Simulation summary

Crystal	Case	Theory	Remark	Ni–Te nearest-neighbour bond length for charge +2 [Å]
rhombohedral diantimony tritelluride	Ni interstitial defect (Ni_{i})	DD-RSH-CAM	this charge state isn't settled	2.85